Si, complex of a substitutional selenium impurity and a substitutional selenium impurity (SeSi–SeSi), charge +1, spin 1/2, about D3d symmetry, nucleus: Se with 3 Si at 2.40 Å, part of the defect, 2.4 Å from the atom with the most spin, mean of 2 alike / DD-PBE0 on HSE06 geometries (remark: probably depends on the cell's size; sensitive to the k-mesh) / net spin on the atom (in its Voronoi cell): 0.018 electrons
4H-SiC [P6_3mc, No. 186], complex of a chlorine-for-carbon substitution and a titanium-for-silicon substitution (ClC–TiSi), 4H polytype, charge +1, spin 1, on the quasi-cubic site of C and the quasi-cubic site of Si, about Cs symmetry, nucleus: Si with 4 C at 1.88 to 1.90 Å, 5.68 Å from the atom with the most spin / DD-PBE0 on HSE06 geometries (remark: the ground state is unsure) / net spin on the atom (in its Voronoi cell): 0.019 electrons